Simulation summary

r2SCAN+rVV10 shifted to the HSE06 gap predicts that Tl5TaS4Cl2 in Amm2 has a refractive index n (λ → ∞) of 2.41, a high-frequency dielectric constant ε∞ of 5.82, a real refractive index (589 nm) of 2.61, a zero-frequency electronic birefringence Δn(0) of 0.114, a double refraction for 589 nm light of 0.159 and a direct absorption edge (α = 1 μm⁻¹) of 2.82 eV.
r2SCAN+rVV10 shifted to the HSE06 gap predicts that Tl2CeNdS4 in P2/m has a refractive index n (λ → ∞) of 2.39, a high-frequency dielectric constant ε∞ of 5.72, a real refractive index (589 nm) of 2.50, a zero-frequency electronic birefringence Δn(0) of 0.010, a double refraction for 589 nm light of 0.007 and a direct absorption edge (α = 1 μm⁻¹) of 2.69 eV.
r2SCAN+U shifted to the HSE06 gap predicts that Ca9Y3Co4O24 in P1 has a refractive index n (λ → ∞) of 2.62, a high-frequency dielectric constant ε∞ of 6.89, a real refractive index (589 nm) of 2.88, a zero-frequency electronic birefringence Δn(0) of 0.480, a double refraction for 589 nm light of 0.048 and a direct absorption edge (α = 1 μm⁻¹) of 1.43 eV.
r2SCAN+rVV10 shifted to the HSE06 gap predicts that InAsSe in Pnma has a refractive index n (λ → ∞) of 3.12, a high-frequency dielectric constant ε∞ of 9.72, a real refractive index (589 nm) of 3.49, a zero-frequency electronic birefringence Δn(0) of 0.090, a double refraction for 589 nm light of 0.654 and a direct absorption edge (α = 1 μm⁻¹) of 1.31 eV.
r2SCAN+rVV10 shifted to the HSE06 gap predicts that Tl2CeAcSe4 in P2/m has a refractive index n (λ → ∞) of 2.44, a high-frequency dielectric constant ε∞ of 5.96, a real refractive index (589 nm) of 2.57, a zero-frequency electronic birefringence Δn(0) of 0.002, a double refraction for 589 nm light of 0.007 and a direct absorption edge (α = 1 μm⁻¹) of 3.55 eV.
r2SCAN shifted to the HSE06 gap with spin–orbit coupling gives Bi2OSe2 in P4/nmm a refractive index n (λ → ∞) of 4.83, a high-frequency dielectric constant ε∞ of 23.3, a real refractive index (589 nm) of 3.47, a zero-frequency electronic birefringence Δn(0) of 1.978, a double refraction for 589 nm light of 0.017 and a direct absorption edge (α = 1 μm⁻¹) of 0.51 eV.
r2SCAN shifted to the HSE06 gap gives TlHoF6 in R-3 a refractive index n (λ → ∞) of 1.44, a high-frequency dielectric constant ε∞ of 2.08, a real refractive index (589 nm) of 1.45, a zero-frequency electronic birefringence Δn(0) of 0.001, a double refraction for 589 nm light of 0.001 and a νd of 58.
r2SCAN+rVV10 shifted to the HSE06 gap predicts that AgAlP2S6 in C2 has a refractive index n (λ → ∞) of 2.51, a high-frequency dielectric constant ε∞ of 6.29, a real refractive index (589 nm) of 2.65, a zero-frequency electronic birefringence Δn(0) of 0.370, a double refraction for 589 nm light of 0.453 and a νd of 14.